First-principles data

rubidium lead trichloride (#62) by HSE06 -> calculated band gap 4.5 eV
Au₂InSn₂ (#186) by r²SCAN -> calculated band gap 0.0 eV
Au₄P₂S₆ (#1) by HSE06 -> calculated band gap 2.2 eV
K2PbO3 (C2/m) by r2SCAN+rVV10 -> calculated band gap 1.7 eV
Li₂CeI₆ (#162) by HSE06 -> calculated band gap 1.8 eV
Cs2Pt (P63/mmc) by HSE06 -> calculated band gap 2.6 eV
LiBeBO₃ (#9) by r²SCAN -> calculated band gap 7.5 eV
KNa2MnF6 (P-1) by r2SCAN+U -> calculated band gap 1.7 eV